Simulation summary

At the GGA-PBEsol level, the band of the antisymmetric deformation of SiH3 bonded to O (mixed with the O-Si stretch of SiH3 bonded to O; 2 modes per cell) at the reacting site after the step O-H* + SiH3(NSi2H6) → O-SiH3* + disilazane on surface-hydroxylated α-Al$_2$O$_3$(0001) with bridge-bonded OH at an areal density of 15.3 nm⁻² (1.4 nm² surface cell) (remark: not checked against measurements; the product may have lower forms; rough, from few k-points) shows an infrared intensity (per cell, summed over both in-plane directions) of 150 km/mol.